[HSE06 on r²SCAN geometries] a-In-Ga-O (cation ratio In:Ga = 3:1), In atom (bonded to 6 O at 2.13 to 2.43 Å), pristine, quenched model 3 (remark: such values missed their lab check, which had only other elements; a learned potential made the glass): QCC C_Q for In-115 = 122 MHz
[LAK on r²SCAN geometries] amorphous In-Zn oxide (In:Zn = 2:1), In atom (bonded to 5 O; to 6 O without the defect; 2.91 Å from the defect) at interstitial H (charge +1; as a hydroxyl; nearest metals Zn at 2.4 Å, In at 2.7 Å, In at 2.7 Å, Zn at 2.8 Å and In at 2.9 Å) (remark: such values missed their lab check, which had only other elements; a learned potential made the glass; includes a lasting rearrangement of the glass): QCC C_Q for In-115 = 276 MHz
[LAK on r²SCAN geometries] InGaZnO4 (amorphous, low density, 5.53 g/cm³), In atom (bonded to 6 O; 3.18 Å from the defect) at interstitial H (charge -1; as H on metal; nearest metals Zn at 1.6 Å, Zn at 1.7 Å, In at 3.2 Å, In at 3.4 Å and Zn at 3.4 Å) (remark: such values missed their lab check, which had only other elements; a learned potential made the glass; usually not the lowest form at this charge): QCC C_Q for In-115 = 265 MHz
[r2SCAN] amorphous 2:1:1 indium-gallium-zinc oxide, In atom (bonded to 5 O; 3.48 Å from the defect) at interstitial H (charge +1; as a hydroxyl; nearest metals Ga at 2.5 Å, In at 2.6 Å, In at 2.6 Å, Zn at 2.8 Å and In at 2.9 Å) (remark: such values missed their lab check, which had only other elements; a learned potential made the glass; the sign means little, as η is near 1): QCC C_Q for In-115 = -317 MHz, electric field gradient asymmetry parameter = 0.98
[LAK on r²SCAN geometries] amorphous 1:2:1 indium-gallium-zinc oxide, In atom (bonded to 6 O; 3.40 Å from the defect) at an O vacancy holding two H (charge +2; as one H on metal and a hydroxyl; the missing O was bonded to 1 In, 2 Ga and 1 Zn; nearest metals Ga at 1.7 Å, Ga at 2.2 Å, In at 2.4 Å, Zn at 2.5 Å and Zn at 3.6 Å) (remark: such values missed their lab check, which had only other elements; a learned potential made the glass): QCC C_Q for In-115 = -241 MHz
[HSE06 on r²SCAN geometries] amorphous In-Zn oxide (In:Zn = 1:3), In atom (bonded to 6 O at 2.09 to 2.58 Å), defect-free, quenched sample 1 (remark: such values missed their lab check, which had only other elements; a learned potential made the glass): QCC C_Q for In-115 = 276 MHz
[LAK on r²SCAN geometries] a-In-Ga-O (cation ratio In:Ga = 1:2), In atom (bonded to 5 O; to 6 O without the defect; 2.46 Å from the defect) at an O vacancy (charge +2; the missing O was bonded to 2 In and 2 Ga; nearest metals In at 2.1 Å, Ga at 2.4 Å, Ga at 2.5 Å, In at 2.5 Å and Ga at 3.6 Å) (remark: such values missed their lab check, which had only other elements; a learned potential made the glass; the sign means little, as η is near 1): QCC C_Q for In-115 = 242 MHz
[LAK on r²SCAN geometries] amorphous 10:1:1 indium-gallium-zinc oxide, In atom (neighbours O at 2.05, 2.05, 2.11, 2.28 and 2.31 Å; nearest metal Zn at 3.06 Å; 2.58 Å from the defect) at an O vacancy (charge +2; the missing O was bonded to 2 In and 1 Zn; nearest metals In at 2.1 Å, Zn at 2.2 Å, In at 2.6 Å, In at 3.3 Å and In at 3.4 Å) (remark: such values missed their lab check, which had only other elements; a learned potential made the glass): QCC C_Q for In-115 = 417 MHz, electric field gradient asymmetry parameter = 0.80
[r2SCAN] a-In2O3, In atom (bonded to 5 O; 2.14 Å from the defect) at an O vacancy (charge +2; the missing O was bonded to 4 In; nearest metals In at 2.1 Å, In at 2.2 Å, In at 2.3 Å, In at 2.7 Å and In at 3.5 Å) (remark: such values missed their lab check, which had only other elements; a learned potential made the glass; the structure isn't a minimum in HSE06; includes a lasting rearrangement of the glass): QCC C_Q for In-115 = -175 MHz, electric field gradient asymmetry parameter = 0.26
[HSE06 on r²SCAN geometries] a-In-Zn-O (cation ratio In:Zn = 1:2), In atom (with a share of the trapped electrons; neighbours O at 2.10, 2.15, 2.25 and 2.30 Å; nearest metal In at 2.84 Å; 1.83 Å from the defect) at an O vacancy (charge 0; the missing O was bonded to 4 In; nearest metals In at 1.7 Å, In at 1.8 Å, In at 2.5 Å, Zn at 2.9 Å and In at 2.9 Å) (remark: such values missed their lab check, which had only other elements; a learned potential made the glass; includes a lasting rearrangement of the glass): QCC C_Q for In-115 = 310 MHz, electric field gradient asymmetry parameter = 0.20
[LAK on r²SCAN geometries] amorphous 3:1:2 indium-gallium-zinc oxide, In atom (bonded to 5 O at 2.03 to 2.40 Å), pristine, quenched model 1 (remark: such values missed their lab check, which had only other elements; a learned potential made the glass): QCC C_Q for In-115 = -355 MHz
[HSE06 on r²SCAN geometries] amorphous In-Ga-Zn oxide (In:Ga:Zn = 4:1:1), In atom (bonded to 5 O; 2.44 Å from the defect) at interstitial H (charge -1; as a hydroxyl; nearest metals In at 2.4 Å, In at 2.4 Å, In at 2.5 Å, In at 2.9 Å and Ga at 3.0 Å) (remark: such values missed their lab check, which had only other elements; a learned potential made the glass; metals trap two of the electrons, and in HSE06 such forms are almost never as stable as charge +1; includes a lasting rearrangement of the glass): QCC C_Q for In-115 = -266 MHz
[HSE06 on r²SCAN geometries] amorphous In-Ga-Zn oxide (In:Ga:Zn = 1:3:2), In atom (with a share of the trapped electrons; neighbours O at 2.10, 2.13, 2.21 and 2.39 Å; nearest metal In at 2.90 Å; 1.77 Å from the defect) at an O vacancy holding one H (charge -1; as H on metal; the missing O was bonded to 2 In and 1 Ga; nearest metals In at 1.4 Å, In at 1.8 Å, Ga at 2.3 Å, Zn at 3.4 Å and Zn at 3.4 Å) (remark: such values missed their lab check, which had only other elements; a learned potential made the glass; metals trap two of the electrons, and in HSE06 such forms are almost never as stable as charge +1): QCC C_Q for In-115 = -239 MHz, electric field gradient asymmetry parameter = 0.72
[r2SCAN] amorphous 3:1:1 indium-gallium-zinc oxide, In atom (bonded to 6 O; 3.70 Å from the defect) at interstitial H (charge -1; as H on metal; nearest metals In at 1.8 Å, Ga at 1.9 Å, In at 2.8 Å, In at 3.0 Å and In at 3.2 Å) (remark: such values missed their lab check, which had only other elements; a learned potential made the glass; usually not the lowest form at this charge): QCC C_Q for In-115 = 119 MHz, electric field gradient asymmetry parameter = 0.31
[r²SCAN with semicore states] amorphous 5:1:6 indium-gallium-zinc oxide, In atom (bonded to 6 O at 2.08 to 2.33 Å) (the lower in coupling of 2 such), pristine, quenched model 3 (remark: such values missed their lab check, which had only other elements; a learned potential made the glass): QCC C_Q for In-115 = -252 MHz
[LAK on r²SCAN geometries] amorphous In-Ga-Zn oxide (In:Ga:Zn = 3:2:1), In atom (bonded to 6 O; 2.61 Å from the defect) at interstitial H (charge +1; as a hydroxyl; nearest metals Zn at 2.4 Å, Ga at 2.5 Å, In at 2.6 Å, In at 2.9 Å and Ga at 3.0 Å) (remark: such values missed their lab check, which had only other elements; a learned potential made the glass): QCC C_Q for In-115 = -142 MHz
[LAK on r²SCAN geometries] a-In-Zn-O (cation ratio In:Zn = 1:1), In atom (bonded to 6 O at 2.07 to 2.31 Å) (the higher in coupling of 2 such), pristine, quenched model 2 (remark: such values missed their lab check, which had only other elements; a learned potential made the glass): QCC C_Q for In-115 = 191 MHz
[HSE06 on r²SCAN geometries] amorphous 4:2:3 indium-gallium-zinc oxide, In atom (bonded to 5 O; 3.80 Å from the defect) at interstitial H (charge -1; as a hydroxyl; nearest metals Zn at 2.4 Å, Zn at 2.4 Å, Ga at 2.5 Å, Zn at 2.6 Å and Ga at 2.8 Å) (remark: such values missed their lab check, which had only other elements; a learned potential made the glass; it may ionize in a larger cell; metals trap two of the electrons, and in HSE06 such forms are almost never as stable as charge +1): QCC C_Q for In-115 = 91 MHz
[r2SCAN] amorphous 1:3:6 indium-gallium-zinc oxide, In atom (with a share of the trapped electrons; neighbours O at 2.05, 2.15, 2.21 and 2.24 Å; nearest metal Ga at 2.60 Å; 4.67 Å from the defect) at an O vacancy holding one H (charge -1; as H on metal; the missing O was bonded to 2 In, 1 Ga and 1 Zn; nearest metals In at 2.0 Å, Zn at 2.0 Å, Ga at 2.5 Å, In at 2.6 Å and Zn at 3.1 Å) (remark: such values missed their lab check, which had only other elements; a learned potential made the glass; the structure isn't a minimum in HSE06; metals trap two of the electrons, and in HSE06 such forms are almost never as stable as charge +1; includes a lasting rearrangement of the glass; the sign means little, as η is near 1): QCC C_Q for In-115 = -159 MHz, electric field gradient asymmetry parameter = 0.88
[r²SCAN with semicore states] a-In-Ga-O (cation ratio In:Ga = 2:1), In atom (bonded to 5 O at 2.03 to 2.45 Å), pristine, quenched model 1 (remark: such values missed their lab check, which had only other elements; a learned potential made the glass): QCC C_Q for In-115 = 186 MHz
[LAK on r²SCAN geometries] amorphous 1:1:2 indium-gallium-zinc oxide, In atom (bonded to 6 O; 3.74 Å from the defect) at an O vacancy (charge +2; the missing O was bonded to 1 In, 1 Ga and 2 Zn; nearest metals Zn at 2.4 Å, Zn at 2.4 Å, Ga at 2.6 Å, Zn at 3.3 Å and Ga at 3.4 Å) (remark: such values missed their lab check, which had only other elements; a learned potential made the glass; includes a lasting rearrangement of the glass): QCC C_Q for In-115 = 239 MHz